Calculated properties

1. amorphous InGaZnO4 (a-InGaZnO4), O atom (neighbours Ga at 1.89 Å (which has 4 O), Ga at 1.91 Å (5 O), Zn at 2.02 Å (4 O); 2.48 Å from the defect) at interstitial H (charge -1; as H on metal; nearest metals Zn at 1.6 Å, Ga at 1.7 Å, Zn at 3.0 Å, Zn at 3.2 Å and Ga at 3.3 Å): LAK ΔSCF on r2SCAN geometries (remark: not checked against measurements; a learned potential made the glass; usually not the lowest form at this charge; without the cell's charged background, about 0.2 eV higher per unit of positive charge) core-level O 1s binding-energy shift (relative to its element's mean in the defect-free film) -0.08 eV